Simulation summary

B-Nb2O5 [C2/c], calcium dopant on a niobium site; DD-RSH-CAM; zero phonon line (electron capture at charge -2) 2.76 eV; relaxation energy (electron capture at charge -2) 2.02 eV; mean phonon energy (electron capture at charge -2) 58 meV; lower bound on the Huang Rhys factor (electron capture at charge -2) 34.8; classical barrier to nonradiative capture (electron capture at charge -2) 0.07 eV
cubic Sc2O3 [Ia-3], chromium at an interstitial site; r2SCAN with HSE06 band edges (remark: a lower state may be missing; an unsure finite-size correction; a charge may not be stable); zero phonon line (hole capture at charge +2) 3.19 eV; relaxation energy (hole capture at charge +2) 0.90 eV; mean phonon energy (hole capture at charge +2) 69 meV; lower bound on the Huang Rhys factor (hole capture at charge +2) 13.0; classical barrier to nonradiative capture (hole capture at charge +2) 1.45 eV; emission width at 300 K (hole capture at charge +2) 0.63 eV
β-Si3N4 [P63/m], antimony dopant on a silicon site; r2SCAN with HSE06 band edges (remark: this method missed its lab check on levels); zero phonon line (hole capture at charge 0) 3.36 eV; relaxation energy (hole capture at charge 0) 1.17 eV; mean phonon energy (hole capture at charge 0) 83 meV; lower bound on the Huang Rhys factor (hole capture at charge 0) 14.1; classical barrier to nonradiative capture (hole capture at charge 0) 1.01 eV; emission width at 300 K (hole capture at charge 0) 0.77 eV
ordered Sc0.125Al0.875N [Cm], ruthenium dopant on an aluminum site, alloy with ordered site occupancy, 2a crystallographic site with 4 adjacent nitrogen atoms, 1.91 Å away on average; HSE; zero phonon line (electron capture at charge +1) 2.73 eV; relaxation energy (electron capture at charge +1) 0.81 eV; mean phonon energy (electron capture at charge +1) 85 meV; lower bound on the Huang Rhys factor (electron capture at charge +1) 9.5; classical barrier to nonradiative capture (electron capture at charge +1) 1.14 eV; emission peak if radiative (electron capture at charge +1) 1.92 eV